Crystal	Symmetry	System	Functional	Remark	Result
NdMgAlGeTe2	R-3m	-	r²SCAN	-	E_form -0.86 eV per atom
NaCaMgCo2Ge2	P4/nmm	-	PBEsol	-	bulk modulus K 30 GPa
Fe9Ga	P4/m	(210) surface	r²SCAN	-	surface energy γ 2.30 J m⁻²
Cd2Ti4N3	P-6m2	-	r²SCAN	-	elastic shear modulus 96 GPa; modulus of elasticity 240 GPa
Ca3MgTe4O16	P2	-	r²SCAN	-	net spin moment 0.00 μB/atom
AgTaO3	R-3c	-	r²SCAN+U	-	calculated minimum direct band gap 2.40 eV
Ba31CaTi7SiN32(010) surface	P1	-	r²SCAN	may be polar	surface energy γ 0.71 J m⁻²
SiBrCl	Cmcm	-	r²SCAN+rVV10	-	net spin moment 0.00 μB/atom